| Compound | Case | Functional | Result |
|---|---|---|---|
| gas-phase reaction SnCl3(hfac) → SnCl3 + hfac | hfac: hexafluoroacetylacetonato | PBE0-D3(BJ) | shortest Sn-O distance to the leaving ligand in the reactant 2.073 Å; longest Sn-O distance to the leaving ligand in the reactant 2.192 Å; total Wiberg-Mayer bond order to the leaving ligand 0.79; Bader charge on the leaving ligand in the reactant -0.67 e; electronic dissociation energy to unrelaxed fragments 343 kJ/mol |
| gas-phase reaction SnMe3(hfac) → SnMe3 + hfac | hfac: hexafluoroacetylacetonato | PBE0-D3(BJ) | shortest Sn-O distance to the leaving ligand in the reactant 2.096 Å; longest Sn-O distance to the leaving ligand in the reactant 2.666 Å; total Wiberg-Mayer bond order to the leaving ligand 0.58; relaxed force constant of the bond that breaks 143 N/m; Bader charge on the leaving ligand in the reactant -0.80 e; electronic dissociation energy to unrelaxed fragments 407 kJ/mol |